First-principles data

compound	symmetry	theory	net moment [μB/atom]
Ba3Ta5O15	P4/mbm	r²SCAN	0.0